At the r2SCAN level, an O atom (bonded to 3 In and 1 Zn; 3.27 Å from the defect) at interstitial H (charge -1; as a hydroxyl; nearest metals In at 2.3 Å, Zn at 2.5 Å, In at 2.5 Å, In at 2.7 Å and Zn at 3.0 Å) in amorphous In-Ga-Zn-O (In:Ga:Zn = 5:1:3) (remark: such values missed their lab check; a learned potential made the glass; metals trap two of the electrons, and in HSE06 such forms are almost never as stable as charge +1; includes a lasting rearrangement of the glass) shows a nuclear quadrupole coupling constant C_Q of ¹⁷O of -0.78 MHz and an EFG asymmetry parameter η of 0.44.

At the PBEsol on HSE06 geometries level, Ag on Al's site in wurtzite AlN (P63mc) (charge 0, spin 1, about C1 symmetry, nucleus: Al with 4 N at 1.87 to 1.89 Å, 1.87 Å from the atom with the most spin, the lower in axial coupling's size of 2 such) (remark: the isotropic part lacks core polarization) shows an isotropic component of the aluminum-27 hyperfine interaction of -6.96 MHz and a ²⁷Al anisotropic hyperfine constant b (A∥ = a + 2b) of 0.27 MHz.

At the PBEsol ΔSCF on r2SCAN+rVV10 geometries level, a C atom (bonded to 3 H and C) of intact adsorbed MeCHO on monoclinic ZrO₂(-111) hydroxylated to 4.5 bridged OH groups/nm² (adsorbate coverage of 0.75 per nm²) (remark: not checked against measurements; a bond of the surface opens) shows a core-level C 1s binding-energy shift (relative to C bonded to 3 H and C in gaseous MeCHO) of -1.58 eV.

According to r2SCAN ΔSCF on r2SCAN+rVV10 geometries, a Zr atom (bonded to 3 N and 5 C, and to F of the surface) of intact adsorbed ZrCp(NMe2)3 on Si(100)-(2×1) with the dangling bond of every dimer atom saturated by one F (adsorbate coverage of 0.85 per nm²) (remark: not checked against measurements; at best metastable, as a reacted form is lower; less sure for a transition metal in a compound) has a Zr 3d5/2 core-level shift (CLS) vs. gas-phase CpZr(NMe2)3 Zr bonded to 3 N and 5 C of 1.33 eV, an initial-state part of the Zr 3d5/2 shift (relative to Zr bonded to 3 N and 5 C in gaseous ZrCp(NMe2)3) of 2.40 eV and a final-state (screening) part of the Zr 3d5/2 shift (relative to Zr bonded to 3 N and 5 C in gaseous ZrCp(NMe2)3) of -1.07 eV.

At the DD-r2SCAN level, the complex formed by an interstitial copper atom and substitutional scandium on the hafnium site in monoclinic hafnium(IV) oxide (P2₁/c, no. 14) (global-minimum configuration found for each charge state) (remark: not checked against measurements) shows a relaxation volume of the defect with charge 0 of 5.4 Å^3, a formation energy sensitivity to equibiaxial tensile strain in the (001) plane for the defect with charge 0, ∂E_form/∂ε of -91 meV/% and a formation energy change per unit tensile strain under [100] uniaxial stress, defect charge 0 of -50 meV/%.

According to r2SCAN ΔSCF on HSE06 geometries, a Hf atom (bonded to 6 O at 2.04 to 2.17 Å; 2.2 Å from the defect's centre; 6.2 Å into the monoclinic HfO2 from the other interface) at an O vacancy (charge +1; spin moment 1 μB; 5.9 Å into the monoclinic HfO2 from the interface) in a stack of monoclinic-phase (001) HfO₂ on top of a-SiO₂ (remark: atoms' shifts narrowly missed their lab check; one small model of the interface; the mean of any spin-split line; includes a move of the unpaired electrons, which photoemission may not show; the frozen core made Hf's shifts 21% too large in test molecules) has a Hf 4f CLS vs. the average BE in the defect-free m-HfO₂ interior of 0.03 eV.

At the r2SCAN level, F in an interstitial site at the Si-terminated CoSi₂(111)–Ti(0001) coincidence boundary (one solute atom per 0.86 nm², with Ti strained -2.2% and -2.2% to fit a 7:12 surface-cell match at 10.9° rotation) (remark: not checked against measurements; an idealized interface, with no sites tried inside the Ti; the partner has distorted; the fracture surfaces are metastable; the host has moments that may be an artifact; the interface was relaxed in a higher electronic state; the conductor would break within itself first) shows a free-surface segregation energy from its most stable form, which pushes one Co off its site into an interstice, in bulk CoSi2 (negative if bound) (solute on the Ti fracture surface) of -4.96 eV.

According to r2SCAN, an In atom (bonded to 4 O; 3.70 Å from the defect) at an O vacancy holding two H (charge 0; as two H on metals; the missing O was bonded to 2 In and 2 Zn; nearest metals Zn at 1.9 Å, In at 2.2 Å, In at 2.5 Å, Zn at 2.7 Å and Zn at 3.6 Å) in amorphous indium zinc oxide with an atomic In:Zn ratio of 1:5 (remark: such values missed their lab check, which had only other elements; a learned potential made the glass) has a C_Q(¹¹⁵In) of -202 MHz and an EFG asymmetry parameter η of 0.45.

At the transition-state theory on rev-vdW-DF2 with r2SCAN+rVV10's prefactor level, a single Ru adatom on bare rutile TiO2(110) (remark: the same calculation in r2SCAN+rVV10 missed its lab check on barriers; the adatom is metastable, as it's lower once it enters or rearranges the surface; assumes that the spin changes freely along the path; depends on the slab's thickness) shows a single-path hopping rate in the most favorable direction at 25 °C of 8.1e+07 s⁻¹, a single-path hopping rate in the most favorable direction at 100 °C of 7.6e+08 s⁻¹, a single-path hopping rate in the most favorable direction at 250 °C of 9.7e+09 s⁻¹ and a single-path hopping rate in the most favorable direction at 400 °C of 4e+10 s⁻¹.

At the HSE06 on r2SCAN geometries level, a Ga atom (bonded to 4 O; 4.00 Å from the defect) at an O vacancy with one H 2.8 Å away (charge -1; as H on metal; the missing O was bonded to 2 Ga and 1 Zn; the metals nearest to the vacant site are Ga at 1.5 Å, Zn at 1.9 Å, Ga at 2.1 Å, Zn at 3.3 Å and Ga at 3.4 Å) in amorphous gallium zinc oxide with an atomic Ga:Zn ratio of 1:1 (remark: such values missed their lab check; a learned potential made the glass; metals trap two of the electrons) shows a ⁷¹Ga quadrupole coupling constant (C_Q) of -10.4 MHz.

According to RPBE, RhAl (CsCl prototype), Σ3 (112)[1-10] symmetric tilt grain boundary, Cl on Rh site (one impurity atom per 0.87 nm²) (remark: not checked against measurements) has an impurity segregation energy at the most favourable site with respect to a substitutional lattice site in bulk RhAl (negative = exothermic) of -1.25 eV.

According to r2SCAN on HSE06 geometries, the complex formed by substitutional magnesium on the indium site and substitutional germanium on the indium site in bixbyite diindium trioxide (Ia-3, no. 206) (charge +1, spin 1/2, on the In site with 6 O at a mean 2.18 Å and the In site with 6 O at a mean 2.19 Å, about C1 symmetry, nucleus: In with 5 O at 2.09 to 2.19 Å, 2.6 Å from the atom with the most spin) (remark: a lower, rearranged state exists; the isotropic part lacks core polarization) has an A_iso(¹¹⁵In) of -182 MHz and an anisotropic ¹¹⁵In hyperfine interaction constant b (A∥ = a + 2b) of 1.01 MHz.